Simulation summary

Compound & System & Theory & Remark & ν_res, lowest resonant scattering frequency of phonons, sharp or broad, from phase shifts [THz] \\
\hline
cubic diamond (carbon) & O at a substitutional site (O_C), net charge +2 e & HSE06 (partly with r²SCAN force constants) + T-matrix & not checked against measurements; from a small supercell, whose images affect the defect strongly & 9.7 \\
3C-silicon carbide & Cl substituting for C (Cl_C), net charge +1 e & PBEsol (partly with r²SCAN force constants) + T-matrix & not checked against measurements; the defect's scattering is probably a little low; a charged defect's resonance can depend on the cell's size; from a small supercell, whose images affect the defect strongly & 5.7 \\